Within r2SCAN on HSE06 geometries, a complex of nitrogen incorporated on the oxygen sublattice and nitrogen incorporated on the oxygen sublattice in cassiterite (SnO2) (charge +2, spin 1, about C1 symmetry, nucleus: Sn with 5 O at 2.01 to 2.06 Å and 1 N at 2.34 Å, 2.34 Å from the atom with the most spin) (remark: the isotropic part lacks core polarization) is found to have a Fermi contact term of the ¹¹⁹Sn hyperfine interaction of -289 MHz and a ¹¹⁹Sn dipolar hyperfine coupling T (A∥ = a_iso + 2T) of -20.6 MHz.